First-principles data

When a neutral In interstitial in Y6RhIn2 in P-62m (27-atom cell, from the pure elements) is calculated with DFT-PBEsol, the defect formation energy is 0.31 eV. When iron incorporated on the rhodium sublattice (FeRh) in NbRhPtCu in I-4m2 (substitution level 1/8) is calculated with DFT-PBEsol, the ΔE_sub is 1.14 eV. When ScTiNi2 in P4/mmm is calculated with DFT-PBEsol, the electronic DOS in a window of about ±0.4 eV centered on the Fermi energy is 0.983 states/eV per atom. When Sc2Rh4Ag2B in I4/mmm is calculated with DFT-HSE06, the atomic volume is 14.8 Å3/atom. When Cu2SiSeTe2 in Cmc21 is calculated with MACE-MPA-0 (machine-learned potential), the G_Hill is 17.37 GPa, the Young's modulus (Voigt–Reuss–Hill average) is 46.45 GPa, the isotropic Poisson ratio (VRH) is 0.337, the isotropic aggregate VP is 3.603 km/s, the transverse elastic wave velocity in the polycrystal is 1.786 km/s and the ΘD (elastic) is 204.5 K. When the (110) surface of Zr4CoAg in P4/mmm (6.8 Å film) is calculated with DFT-PBEsol, the electronic DOS in a window of about ±0.2 eV centered on the Fermi energy is 1.398 states/eV per atom, the electron spin polarization in an energy window around EF is 10.49 % and the maximum spin magnetic moment on a single atom is 0.661 μB. We ran DFT-HSE06 on TiTa5Ni2 in P-4m2 and found that its atomic volume is 16.0 Å3/atom. When CaMgAgGaSe4 in I-4 is calculated with MS2 (remark: doubtful: it includes the strain energy of another functional's geometry), the formation energy is -0.99 eV/atom.